Computed values

At the optB88-vdW//rev-vdW-DF2 level, the reaction CH3CH2C(O)CCHCCHCH* → CH3CH2C(O)CCHC* + C2H2* on Mo(110) (remark: the same calculation in rev-vdW-DF2 missed its lab check; the barrier may be too low, as DFT didn't follow the whole path) shows an activation barrier relative to the adsorbed reactant of 0.63 eV. At the RPBE//rev-vdW-DF2 level, the reaction Rh(EtCp)(chd)* → Rh(EtCp)* + chd* on Rh(111) (chd: 1,3-cyclohexadiene) (remark: a much lower path may exist; DFT didn't follow the whole path; the reactant is unbound in this method, so this means little) shows an activation barrier relative to the adsorbed reactant of 2.79 eV. At the optB88-vdW//rev-vdW-DF2 level, PF3* → PF2* + F* on Co/Si-terminated CoSi(100) (remark: the same calculation in rev-vdW-DF2 missed its lab check) shows an activation barrier relative to the adsorbed reactant of 0.81 eV and an energy of the activated complex relative to the reactant in the gas phase of -1.03 eV. According to optB88-vdW//rev-vdW-DF2, the reaction CH3CH2CH2* → CH3CHCH2* + H* on N-terminated ε-TaN(10-11) (remark: the same calculation in rev-vdW-DF2 missed its lab check) has an activation barrier relative to the adsorbed reactant of 0.27 eV. According to RPBE//rev-vdW-DF2, the dissociation of SiH2I2* into SiHI2* and H* on the Si-terminated (112) surface of tetragonal MoSi2 precovered with 16.9 Si/nm² (1.24 nm² cell) (remark: the surface itself rearranges; the layer rearranges into a lower form than its reference; the layer has a lower arrangement that the search missed; counts from the reactant's rearranged layer; a lower path, on which other bonds change too, may exist; the reactant is unbound in this method, so this means little) has an activation barrier relative to the adsorbed reactant of 0.40 eV. According to rev-vdW-DF2, the reaction CH3NH2* → CH2NH2* + H* on Si-terminated ZrSi2(021) (axes c < a < b) (remark: this method missed its lab check) has an activation barrier relative to the adsorbed reactant of 1.17 eV and an energy of the activated complex relative to the reactant in the gas phase of 0.09 eV. According to RPBE//rev-vdW-DF2, the reaction NH2* → NH* + H* on Si-terminated NiSi2(111) has an activation barrier relative to the adsorbed reactant of 1.78 eV. At the r2SCAN+rVV10//rev-vdW-DF2 level, CH3NH2* → CH2NH2* + H* on Al/Ni-terminated NiAl(110) (remark: the same calculation in rev-vdW-DF2 missed its lab check) shows an activation barrier relative to the adsorbed reactant of 1.37 eV and an energy of the activated complex relative to the reactant in the gas phase of 0.18 eV. At the r2SCAN+rVV10//rev-vdW-DF2 level, the reaction Ru(C2H5)Cp(CO)2* → Ru(C2H4)Cp(CO)2* + H* on Ru(10-15) (remark: the same calculation in rev-vdW-DF2 missed its lab check) shows an activation barrier relative to the adsorbed reactant of 1.19 eV and an energy of the activated complex relative to the reactant in the gas phase of -2.82 eV. According to RPBE//rev-vdW-DF2, PH2* → PH* + H* on Al/Rh-terminated RhAl(110) has an activation barrier relative to the adsorbed reactant of 0.46 eV. According to r2SCAN+rVV10//rev-vdW-DF2, dissociation of adsorbed CO into C* and O* on W(110) (remark: the same calculation in rev-vdW-DF2 missed its lab check) has an activation barrier relative to the adsorbed reactant of 0.70 eV and an energy of the activated complex relative to the reactant in the gas phase of -1.63 eV. According to rev-vdW-DF2, the reaction Ru(tmm)(CO)2* → Ru(CO)2* + tmm* on Ru/Si-terminated CsCl-type RuSi(110) (tmm: trimethylenemethane) (remark: this method missed its lab check; close to its periodic image, so may depend on the cell's size) has an activation barrier relative to the adsorbed reactant of 1.29 eV. According to optB88-vdW//rev-vdW-DF2, the reaction AlH(EtCp)* → Al(EtCp)* + H* on Al/Co-terminated CoAl(110) (remark: the same calculation in rev-vdW-DF2 missed its lab check) has an activation barrier relative to the adsorbed reactant of 0.03 eV. According to RPBE//rev-vdW-DF2, TaF2_ads → TaF_ads + F_ads on aluminum-terminated Al3Ta(110) (remark: DFT didn't follow the whole path) has an activation barrier relative to the adsorbed reactant of 0.77 eV. According to RPBE//rev-vdW-DF2, the surface reaction Ti(NH2)(HF)F_ads → Ti(NH2)F_ads + HF_ads at the N/Ti-terminated (100) surface of TiN (remark: freeing the products takes more than this barrier; a reactant or product has no intact minimum) has an activation barrier relative to the adsorbed reactant of 0.06 eV. According to optB88-vdW//rev-vdW-DF2, the reaction Al(CH3CH(CH2)CH3)(Me-amd)* → Al(Me-amd)* + CH3CH(CH2)CH3* on Al-terminated RuAl(100) (Me-amd: N,N'-dimethylacetamidinate) (remark: the same calculation in rev-vdW-DF2 missed its lab check; the barrier may be far too high, as the path may not begin at the reactant's lowest pose) has an activation barrier relative to the adsorbed reactant of 1.34 eV. According to r2SCAN+rVV10//rev-vdW-DF2, the elementary step *Al(CH3CH(CH2)CH3)(Me-amd) → *Al(CH3CH(CH2)CH3) + *Me-amd on the Al/Ir termination of IrAl(110) (Me-amd: N,N'-dimethylacetamidinate) (remark: the same calculation in rev-vdW-DF2 missed its lab check) has an activation barrier relative to the adsorbed reactant of 0.73 eV. According to r2SCAN+rVV10//rev-vdW-DF2, the reaction CH3N(CH)CH3* → CH3N(C)CH3* + H* on Cu(111) (remark: the same calculation in rev-vdW-DF2 missed its lab check) has an activation barrier relative to the adsorbed reactant of 0.58 eV. At the optB88-vdW//rev-vdW-DF2 level, the elementary step c-(CH(O)CHCHCHCHCH)* → C6H6* + O* over Ir(211) (remark: the same calculation in rev-vdW-DF2 missed its lab check) shows an activation barrier relative to the adsorbed reactant of 0.95 eV. At the r2SCAN+rVV10//rev-vdW-DF2 level, the reaction Al(N(CH3)2)(Me-amd)* → Al(Me-amd)* + N(CH3)2* on Al-terminated θ-CuAl2(001) (Me-amd: N,N'-dimethylacetamidinate) (remark: the same calculation in rev-vdW-DF2 missed its lab check) shows an activation barrier relative to the adsorbed reactant of 0.92 eV. At the r2SCAN+rVV10//rev-vdW-DF2 level, Nb(CH2)(CH3)2Cl2(ads) → Nb(CH3)2Cl2(ads) + CH2(ads) on NbSi2(10-12) with Si termination (remark: the same calculation in rev-vdW-DF2 missed its lab check; a bond is so stretched that an adsorbate may be little more than its pieces; the barrier may be far too high, as the path may not begin at the reactant's lowest pose) shows an activation barrier relative to the adsorbed reactant of 1.36 eV. At the RPBE//rev-vdW-DF2 level, CH3C* dissociation to CH3* + C* on δ-Ni2Si(100) (Ni termination, b < a < c setting) shows an activation barrier relative to the adsorbed reactant of 1.21 eV. At the RPBE//rev-vdW-DF2 level, the reaction SiHBr3* → SiHBr2* + Br* on Si-terminated TiSi(210) (axes b < c < a) (remark: it probably has a faster way to split) shows an activation barrier relative to the adsorbed reactant of 0.13 eV and an energy of the activated complex relative to the reactant in the gas phase of -0.33 eV. At the optB88-vdW//rev-vdW-DF2 level, the reaction Al(N(CH3)2)(CH3)2* → Al(N(CH3)2)(CH3)* + CH3* on Al/Sc-terminated Al3Sc(111) (remark: the same calculation in rev-vdW-DF2 missed its lab check) shows an activation barrier relative to the adsorbed reactant of 0.57 eV and an energy of the activated complex relative to the reactant in the gas phase of -1.14 eV. According to optB88-vdW//rev-vdW-DF2, the reaction cyclo[CH(CH3)CH2CH2CH2CH2]* → cyclo[C(CH3)CH2CH2CH2CH2]* + H* on Pt(111) (remark: the same calculation in rev-vdW-DF2 missed its lab check) has an activation barrier relative to the adsorbed reactant of 0.89 eV and an energy of the activated complex relative to the reactant in the gas phase of 0.00 eV. According to optB88-vdW//rev-vdW-DF2, hydrogen abstraction from Ti(CH3CH(CH2)CH3)F3* by the Al-terminated Al3Ti(110) surface to form Ti(CH3C(CH2)CH3)F3* and H* (remark: the same calculation in rev-vdW-DF2 missed its lab check; the barrier may be too low, as DFT didn't follow the whole path) has an activation barrier relative to the adsorbed reactant of 0.54 eV. According to rev-vdW-DF2, SiI2N(CH3)2* dissociation to N(CH3)2* + SiI2* on Si-terminated WSi2(112) (tetragonal phase) (remark: this method missed its lab check) has an activation barrier relative to the adsorbed reactant of 0.17 eV. According to rev-vdW-DF2, CH3I_ads → CH3_ads + I_ads on silicon-terminated TaSi2(10-12) (remark: this method missed its lab check) has an activation barrier relative to the adsorbed reactant of 0.60 eV and an energy of the activated complex relative to the reactant in the gas phase of 0.00 eV. At the optB88-vdW//rev-vdW-DF2 level, Ni–Cl bond scission of NiCl* to Ni* + Cl* over Ni(111) (remark: the same calculation in rev-vdW-DF2 missed its lab check) shows an activation barrier relative to the adsorbed reactant of 0.28 eV. According to rev-vdW-DF2, SiClCH3(a) → SiCH3(a) + Cl(a) on the Si-terminated (111) face of CoSi2 (remark: this method missed its lab check) has an activation barrier relative to the adsorbed reactant of 0.71 eV. At the optB88-vdW//rev-vdW-DF2 level, CHCHCHCH* → CHCHCHC* + H* on the Si-terminated C54-TiSi2(111) surface (remark: the same calculation in rev-vdW-DF2 missed its lab check) shows an activation barrier relative to the adsorbed reactant of 1.21 eV.